Computed values

We ran PBEsol on Cr2Cu2SbS6 in C2/m (spins up-up-down) and found that its net magnetic moment μ is 0.1 μ_B/atom.

When tetragonal Mn<sub>2</sub>Co<sub>4</sub>AlGe in #123 is calculated with MVS, the net magnetic moment μ is 1.3 μ_B/atom.

We ran PBEsol on Ba2CoPtN in P4/mmm (at 6 GPa) and found that its net magnetic moment μ is 0.0 μ_B/atom.

We ran SCAN on cubic NbCo<sub>2</sub>Ge in #225 and found that its net magnetic moment μ is 0.7 μ_B/atom.

We ran PBEsol on tetragonal CoAu<sub>7</sub> in #139 and found that its net magnetic moment μ is 0.0 μ_B/atom.

When tetragonal MoCo<sub>2</sub>Pt in #139 (at a pressure of 2.5 GPa) is calculated with PBEsol, the net magnetic moment μ is 0.0 μ_B/atom.

We ran PBEsol+SOC on Ni7Sn in P-6m2 and found that its net magnetic moment μ is 0.3 μ_B/atom.

When rhombohedral CdMnSe<sub>2</sub> in #160 is calculated with PBEsol (remark: not the ground state), the net magnetic moment μ is 1.2 μ_B/atom.

We ran r2SCAN on rhombohedral EuCa<sub>6</sub> in #148 and found that its net magnetic moment μ is 1.2 μ_B/atom.

When Ba3Ti2MnO9 in P63/mmc is calculated with PBE+U, the net magnetic moment μ is 0.2 μ_B/atom.

We ran N12 on monoclinic Co<sub>5</sub>Pd<sub>2</sub> in #12 and found that its net magnetic moment μ is 1.3 μ_B/atom.

When Ti2Fe2Rh2SiAl in P-4m2 is calculated with HSE03, the net magnetic moment μ is 0.1 μ_B/atom.